DFT results

| compound | space group | case | method | remark | result |
|---|---|---|---|---|---|
| CsGeTeS2 | P1 | on the lattice of CsSnTeS2 | DFT-r2SCAN | - | mean nearest-neighbour (NN) spacing 2.525 Å; mean radius of the first coordination shell around the germanium site 2.499 Å |
| trigonal SnSeTe | P-3m1 | with the lattice vectors of PtSeTe | rVV10 | - | mean nearest-neighbour (NN) spacing 2.824 Å; mean distance between the tin site and the 6 closest atoms 2.824 Å |
| tetragonal Pd2La2O5 | P42/m | +3% shear deformation between [001] and [110] | DFT-r2SCAN | - | mean nearest-neighbour (NN) spacing 2.142 Å; shortest bond length from O to its first coordination sphere 2.026 Å; first-shell O bond distance (max.) 2.379 Å |
| BaCuGaSn2 | I4mm | on the lattice of BaPtGaSn2 | DFT-r2SCAN | - | mean nearest-neighbour (NN) spacing 2.790 Å; mean distance between the copper site and the 5 closest atoms 2.676 Å |
| trigonal HgO | P3221 | [0001] axis strained by +2.4%, remaining dimensions unchanged | HSE06+D3 | doubtful: two programs disagree under rVV10 | mean nearest-neighbour (NN) spacing 2.028 Å; shortest bond length from O to its first coordination sphere 2.028 Å; first-shell O bond distance (max.) 2.028 Å |
| tetragonal Ga2S2Te | I41md | - | DFT-r2SCAN | doubtful: two programs disagree under PBEsol | mean nearest-neighbour (NN) spacing 2.349 Å |
| Sr4SbBiO | I4mm | on the lattice of Ba4SbBiO | DFT-r2SCAN | - | mean nearest-neighbour (NN) spacing 2.972 Å; mean radius of the first coordination shell around the strontium site 3.261 Å |
| tetragonal AlAsO4 | I-4 | - | DFT-HSE06 | doubtful: two programs disagree under PBEsol | mean nearest-neighbour (NN) spacing 1.687 Å; shortest bond length from O to its first coordination sphere 1.675 Å |
| MgC2 | P42/mnm | +1% biaxial strain in the (001) plane, other dimensions held | DFT-r2SCAN | - | mean nearest-neighbour (NN) spacing 1.561 Å; shortest bond length from C to its first coordination sphere 1.247 Å; first-shell C bond distance (max.) 1.247 Å |
| hexagonal AlAu2Ta | P63/mmc | with the lattice vectors of ZrAu2Al | DFT-r2SCAN | - | mean nearest-neighbour (NN) spacing 2.735 Å; mean distance between the tantalum site and the 8 closest atoms 2.921 Å |
| triclinic AgSb3S6 | P-1 | with the lattice vectors of AgBi3S6 | DFT-r2SCAN | - | mean nearest-neighbour (NN) spacing 2.553 Å; mean radius of the first coordination shell around the antimony site 2.865 Å |
| rhombohedral AuCa2N | R3m | with the lattice vectors of Sr2AuN | DFT-HSE06 | - | mean nearest-neighbour (NN) spacing 2.745 Å; mean distance between the calcium site and the 3 closest atoms 2.558 Å |
| Cu2Sb-type AlMnGe | P4/nmm | [001] axis strained by +2%, remaining dimensions unchanged | DFT-r2SCAN | - | mean nearest-neighbour (NN) spacing 2.555 Å; shortest bond length from Mn to its first coordination sphere 2.586 Å; first-shell Mn bond distance (max.) 2.728 Å |
| monoclinic Sn2Cd2S3Se | Cm | with the lattice vectors of Pb2Sn2S3Se | DFT-PBEsol | - | mean nearest-neighbour (NN) spacing 2.617 Å; mean distance between the cadmium site and the 6 closest atoms 2.908 Å |
| rhombohedral MoSTe | R3m | biaxially strained by +2% in the (0001) plane, cell otherwise fixed | r²SCAN+D3(BJ) | - | mean nearest-neighbour (NN) spacing 2.536 Å; shortest bond length from Mo to its first coordination sphere 2.444 Å; first-shell Mo bond distance (max.) 2.719 Å |
| Ti2S | P63/mmc | on the lattice of Hf2S | DFT-r2SCAN | - | mean nearest-neighbour (NN) spacing 2.613 Å; mean distance between the titanium site and the 3 closest atoms 2.613 Å |
| tetragonal PdMoV2 | P4/nmm | with the lattice vectors of V2MoAu | DFT-r2SCAN | - | mean nearest-neighbour (NN) spacing 2.643 Å; mean distance between the palladium site and the 14 closest atoms 2.920 Å |
| trigonal HgSe | P3221 | -2.25% uniaxial strain parallel to [1-100] | DFT-HSE06 | doubtful: two programs disagree under PBEsol | mean nearest-neighbour (NN) spacing 2.487 Å; shortest bond length from Se to its first coordination sphere 2.486 Å; first-shell Se bond distance (max.) 2.492 Å |
| tetragonal OsAgCsO4 | I-4 | with the lattice vectors of CsNaOsO4 | DFT-r2SCAN | - | mean nearest-neighbour (NN) spacing 2.056 Å; mean distance between the silver site and the 4 closest atoms 2.320 Å |
| orthorhombic AlGaB2P4 | Amm2 | with the lattice vectors of GaAlB2As4 | DFT-r2SCAN | - | mean nearest-neighbour (NN) spacing 2.217 Å; mean distance between the phosphorus site and the 4 closest atoms 2.278 Å |
| Bi3S3O2 | I4/mmm | +3% uniaxial strain along [100], other dimensions held | r²SCAN+D3(BJ) | - | mean nearest-neighbour (NN) spacing 2.407 Å; shortest bond length from O to its first coordination sphere 2.334 Å; first-shell O bond distance (max.) 2.370 Å |
| tetragonal PdBa2H4 | I4/mmm | with the lattice vectors of Ca2PdH4 | DFT-r2SCAN | - | mean nearest-neighbour (NN) spacing 2.064 Å; mean distance between the barium site and the 8 closest atoms 2.444 Å |
| rhombohedral Al4ZnP4S | R3m | with the lattice vectors of ZnGa4P4S | DFT-HSE06 | - | mean nearest-neighbour (NN) spacing 2.338 Å; mean distance between the aluminum site and the 4 closest atoms 2.360 Å |
| tetragonal Ga2ZnSe4 | P-42m | with the lattice vectors of ZnIn2Se4 | DFT-r2SCAN | - | mean nearest-neighbour (NN) spacing 2.510 Å; mean distance between the gallium site and the 4 closest atoms 2.506 Å |
| tetragonal MgAuTa2 | P4/mmm | with the lattice vectors of Ta2AuAl | DFT-r2SCAN | - | mean nearest-neighbour (NN) spacing 2.860 Å; mean distance between the magnesium site and the 12 closest atoms 2.886 Å |
| BaAl2PtSi | I4mm | on the lattice of BaMg2PtSi | DFT-r2SCAN | - | mean nearest-neighbour (NN) spacing 2.765 Å; mean distance between the aluminum site and the 4 closest atoms 2.725 Å |
| monoclinic PtPdCd2H8 | C2/m | with the lattice vectors of Ca2PdPtH8 | DFT-r2SCAN | - | mean nearest-neighbour (NN) spacing 1.702 Å; mean distance between the cadmium site and the 12 closest atoms 2.610 Å |
| orthorhombic Al3In2P5 | Imm2 | with the lattice vectors of In2Al3As5 | DFT-r2SCAN | - | mean nearest-neighbour (NN) spacing 2.488 Å; mean distance between the phosphorus site and the 4 closest atoms 2.532 Å |
| HfTa2WO10 | P4mm | +5.4% shear strain between [110] and [001] | DFT-HSE06 | - | mean nearest-neighbour (NN) spacing 1.842 Å; shortest bond length from Ta to its first coordination sphere 1.802 Å; first-shell Ta bond distance (max.) 1.904 Å |
| Cs2KOBr | P4/mmm | on the lattice of Cs2KOI | DFT-HSE06 | - | mean nearest-neighbour (NN) spacing 3.057 Å; mean distance between the bromine site and the 12 closest atoms 4.070 Å |
| Nb4Cu | Fmmm | on the lattice of Nb4Au | DFT-r2SCAN | - | mean nearest-neighbour (NN) spacing 2.773 Å; mean distance between the copper site and the 14 closest atoms 2.959 Å |
| Ag2CO3 | P21/m | +1.5% biaxial strain in the (010) plane, other dimensions held | DFT-r2SCAN | - | mean nearest-neighbour (NN) spacing 1.602 Å; shortest bond length from O to its first coordination sphere 1.285 Å; first-shell O bond distance (max.) 1.299 Å |